Crystal, Space group, System, Functional, V/N [Å3/atom]
HfPt3S3Se5, Pm, -, vdW-DF3-opt1, 21.0
Sc4Au3Cd, R-3m, pressure: 3 GPa, vdW-DF3-opt2, 19.1